Compound & Method & Remark & Activation barrier from the adsorbed reactant [eV] \\
\hline
the reaction CH3C(O)O* → CH2C(O)O* + H* on Ru(10-11) & RPBE//rev-vdW-DF2 & - & 1.24 \\
Mo–O bond scission in MoO((CH3)3CN)* to form Mo((CH3)3CN)* and O* on Mo(321) & r2SCAN+rVV10//rev-vdW-DF2 & the same calculation in rev-vdW-DF2 missed its lab check & 0.96 \\